DFT results

formula & space group & experiment & functional & remark & formation energy [eV per atom] \\
\hline
SnSb2S2Te2 & R3m & - & rev-vdW-DF2 & - & -0.12 \\
TaWS4 & Cm, #8 & - & optB86b-vdW & doubtful: it includes the strain energy of another functional's geometry & -1.09 \\
Ga3AlP2As2 & R3m, #160 & - & GGA-PBE & - & -0.41 \\
niobium(III) nitride & Fm-3m, #225 & NbN (hexagonal): formation enthalpy = -56.8 kcal/mol & PET-OMAD-S (machine-learned potential) & - & -1.18 \\
ordered HgS0.6Se0.4 & R3m, #160 & - & MACE-MPA-0 (machine-learned potential) & - & -0.16 \\
FePt2Ni & P4/mmm, #123 & - & GGA-PBEsol & - & -0.19 \\
LiTl2VF6 & C2/c & - & PBE+U & - & -2.77 \\
LaHf2TaO8 & I-4, #82 & - & GGA-PBEsol & - & -3.40 \\
Fe3Ni3AlSb & Amm2, #38 & - & AM05 & doubtful: it includes the strain energy of another functional's geometry & -0.12 \\
lutetium orthotantalate & P-4m2, #115 & - & GGA-PBE & doubtful: it includes the strain energy of another functional's geometry & -3.06 \\
yttrium orthoscandate & Pmm2, #25 & - & MACE-MPA-0 (machine-learned potential) & - & -3.39 \\
LaCrGe2 & Cmcm, #63 & - & PET-OMat-S (machine-learned potential) & - & -0.42 \\
CoPtGeSi & Pm, #6 & - & GGA-PBE & - & -0.45 \\
WSeS & P-6m2 & - & SevenNet-l3i5 (machine-learned potential) & doubtful: it includes the strain energy of another functional's geometry & -0.66 \\
ditantalum pentoxide & Pmmn, #59 & Ta2O5 (phase not stated): formation enthalpy = -489 kcal/mol (298 K) & LDA & doubtful: it includes the strain energy of another functional's geometry & -3.14 \\
InGaPSb & Cm, #8 & - & GGA-PBEsol & - & -0.15 \\
YBi2 & Cmce, #64 & - & PW91 & - & -0.58 \\
AuAlSb4O12 & P2/m & - & GGA-PBEsol & doubtful: it includes the strain energy of another functional's geometry & -1.17 \\
VFeP & F-43m, #216 & - & SCAN & - & -0.71 \\
ScHg2Se3F & P-6m2, #187 & - & GGA-PBE & doubtful: it includes the strain energy of another functional's geometry & -1.02 \\
Mo4S3Te5 & Pm & - & PET-OMat-S (machine-learned potential) & doubtful: it includes the strain energy of another functional's geometry & -0.40 \\
TaVC & P3m1, #156 & - & LDA & - & -0.52 \\
Li2AuCl3 & P-3m1, #164 & - & GGA-PBEsol & - & -1.15 \\
NaBiSe2 & R3m, #160 & - & GGA-PBEsol & - & -0.51 \\
Sr2SnZrO6 & P4/mmm, #123 & - & r²SCAN & - & -3.01 \\
Nb2TaMoP4 & P-6m2, #187 & - & PW91 & doubtful: it includes the strain energy of another functional's geometry & -0.91 \\
TaHfC2 & P63mc, #186 & - & PET-MAD-S 1.6 (machine-learned potential) & doubtful: it relaxed to a cell whose proportions differ from the given one's by over 8% & -0.45 \\
Y4Sc2InBN8 & Pm, #6 & - & PET-OMat-S (machine-learned potential) & - & -1.34 \\
ordered Hf0.25Zr0.75O2 & Immm, #71 & - & r²SCAN & - & -3.70 \\
ScB3N4 & Pmm2, #25 & - & LDA & doubtful: it includes the strain energy of another functional's geometry & -0.72 \\
Hf4Nb2CN5 & P-3m1, #164 & - & GGA-PBE & doubtful: it includes the strain energy of another functional's geometry & -1.32 \\
La7Pt3 & P63mc & - & optB86b-vdW & doubtful: it includes the strain energy of another functional's geometry & -0.77 \\